Calculated properties

## the aqueous oxidation of the Ge-Ge bond of GeF3-GeH3 (a cluster model of germanium) by H2O2, 3 further explicit waters, etchant at 1 mol/L, multistep oxidation
ωB97M-V/C-PCM//B3LYP-D4 results
remark: this method missed its lab check; the vibrations don't confirm a saddle
relative Gibbs energy of TS2 at 25 °C (forming Ge–O bond, 2 H transfers, separated reactants = 0): 59.1 kJ mol⁻¹

## Sc–O bond cleavage in ScF2(H2O)-OSc(OH)2(H2O) (a cluster model of Sc2O3) by HF in aqueous solution, 3 additional explicit H₂O, etchant at 1 mol L⁻¹, path starting with binding of the new group at the metal center
LC-ωPBE-D3(BJ)/SMD//B3LYP-D4 results
remark: this method missed its lab check; in ωB97M-V/SMD it lies below a neighboring minimum, so is no barrier from that side; includes the metal's uptake of water; the metal may hold too few waters; forms with a further bridge, which can be much lower, were left out
G(TS2) − G(separated reactants) for the Sc–O bond-breaking step at 25 °C: -66.8 kJ mol⁻¹